Computed values

formula & space group & functional & computed band gap [eV] \\
\hline
Ga$_{16}$Pd$_3$Sc$_4$ & #123 & DFT-r2SCAN & 0.00 \\
VSbF$_{10}$ & #2 & DFT-HSE06 & 4.59 \\
Al$_2$Pd$_9$Zr & #123 & DFT-r2SCAN & 0.00 \\
CuGdRaTe$_3$ & #63 & r2SCAN+rVV10 & 0.88 \\
brannerite-type V$_2$MgO$_6$ & - & GW (G₀W₀@r2SCAN) & 4.90 \\
NiHfGe & #216 & DFT-r2SCAN & 0.71 \\
h-MnLiBO$_3$ & - & DFT-HSE06 & 4.21 \\
C$_{12}$H$_9$F$_3$N$_2$Si & #2 & DFT-HSE06 & 2.40 \\
Pd$_2$Rh$_2$SbAs & #99 & DFT-r2SCAN & 0.00 \\
Be$_2$AgTl$_3$F$_8$ & #164 & DFT-HSE06 & 4.98 \\
AlCa$_2$SbO$_6$ & #14 & DFT-HSE06 & 5.14 \\
Au$_4$Ba$_3$As$_4$ & #12 & DFT-HSE06 & 0.00 \\
Eu$_2$KI$_5$ & #14 & DFT-HSE06 & 3.46 \\
V$_2$PaNa$_3$Te$_6$ & #12 & r2SCAN+rVV10 & 0.69 \\
C$_{11}$H$_{12}$N$_2$O & #4 & DFT-HSE06 & 4.50 \\
MoLi$_2$OF$_5$ & #8 & DFT-HSE06 & 3.32 \\